DFT results

| crystal | symmetry | system | method | remark | result |
|---|---|---|---|---|---|
| rhombohedral GdYSb2 | No. 166 | - | PET-OMat-S (machine-learned potential) | - | enthalpy of formation -1.2 eV per atom |
| ZnAs | Pbca | Ga substituting for Zn, 6.25% Ga | GGA-PBE | - | a-axis lattice constant 5.767 Å; b 7.348 Å; c-axis lattice parameter 7.677 Å; average distance from the dopant site to its 5 nearest neighbors 2.646 Å; relative variation of the volume per atom 0.942 % |
| PaC2 (protactinium dicarbide) | - | (001) surface slab, ~9 Å thick, outermost C replaced by Si | r²SCAN | doubtful | density of states within about 0.2 eV of the Fermi energy 0.415 states/eV per atom |
| Si4GeC3 | P-43m | neutral Si vacancy, 32-atom cell | GGA-PBEsol | doubtful | density of states within about 0.4 eV of the Fermi energy 0.159 states/eV per atom |
| tetragonal Sr4Al2TaNbO12 | No. 139 | - | SevenNet-0 (machine-learned potential) | - | enthalpy of formation -3.0 eV per atom |
| trigonal In2GaAlSb4 | No. 156 | (11-20) face, 4.5-Å-thick slab | GGA-PBEsol | - | computed band gap Eg 1.4 eV |
| ScGe2SbTe5 | P3m1 | neutral Te vacancy (next to 6 Ge), 36-atom cell, from the pure elements | SevenNet-0 (machine-learned potential) | doubtful: it includes the strain energy of another functional's geometry | defect formation enthalpy ΔHf 1.5 eV |
| PtCuSn2 | - | (10-10) surface slab, ~11 Å thick, outermost Sn replaced by Pb | GGA-PBEsol | - | computed band gap Eg 0.0 eV |
| Pt | Fm-3m | (001) surface, 9.9 Å film | WC | - | density of states within about 0.2 eV of the Fermi energy 1.873 states/eV per atom |
| tetragonal NiAl4 | No. 87 | (110) face, 17.3-Å-thick slab | GGA-PBEsol | - | E_vac − EF 4.4 eV |
| Zn2SnSiN4 | Pc | - | MACE-MPA-0 (machine-learned potential) | - | K0 153 GPa |
| K2TaNbO6 | P4/mmm | neutral K vacancy, 30-atom cell | GGA-PBE | doubtful | total spin moment per cell 0.931 Bohr magnetons |
| trigonal Ge (germanium) | No. 164 | substitutional indium atom, 1 in every 36 substituted | GGA-PBE | doubtful: it includes the strain energy of another functional's geometry | substitution energy 0.7 eV |
| MoC | P63/mmc | (10-10) surface, 7.5 Å film | GGA-PBEsol | - | surface energy 2.5 J m-2 |
| trigonal Zr2CN | No. 164 | (10-10) face, 8.4-Å-thick slab | GGA-PBE | - | computed band gap Eg 0.0 eV |
| InSbTe3 | - | sheet | LAK | - | computed band gap Eg 0.0 eV |
| BaCd2SbBi | P3m1 | (11-20) surface, 9.9 Å film | SevenNet-l3i5 (machine-learned potential) | - | surface energy 0.3 J m-2 |
| CsCl-type RuTi | - | (110) face, 17.2-Å-thick slab | r²SCAN | - | surface energy 2.8 J m-2 |
| tetragonal MgCdSi2As4 | No. 82 | - | r²SCAN | - | ρ 4.324 g cm⁻³; average nearest-neighbor distance 2.430 Å; a-axis lattice constant 5.912 Å; c-axis lattice parameter 10.83 Å; average distance from Cd to its 4 nearest neighbors 2.656 Å; average distance from Mg to its 4 nearest neighbors 2.607 Å |
| CsRbMnF6 | F-43m | Fe substituting for Mn, 1 in 4 | GGA-PBEsol | - | a-axis lattice constant 8.684 Å; average distance from the dopant site to its 6 nearest neighbors 1.806 Å; relative variation of the volume per atom -0.243 % |
| Al3PAsSb | P3m1 | neutral O interstitial, 24-atom cell | GGA-PBEsol | - | largest displacement of a host atom 0.410 Å |
| rhombohedral BiRuO3 | No. 161 | tin on the bismuth site, 1 in every 6 substituted | revTPSS | doubtful | density of states within about 0.4 eV of the Fermi energy 0.566 states/eV per atom |
| Ag4GeCS6 | Cm | (010) surface, 5.9 Å film | GGA-PBE | - | surface energy 0.1 J m-2 |
| ordered WGe0.5Si1.5 | - | (010) surface slab, ~12 Å slab cut parallel to {110} of the tetragonal parent structure, with Pt occupying the outermost Ge sites | GGA-PBEsol | - | density of states within about 0.2 eV of the Fermi energy 0.471 states/eV per atom |